With r²SCAN, we obtain for CeNi₂P₂ (I4/mmm) a width of hyperbolic range of 0.00 eV and a mean interband ε2 from 800 to 2500 nm of 41.